Simulation summary

HSE06 hybrid DFT predicts that RbMoBr4 in #14 has a calculated smallest direct gap of 3.44 eV.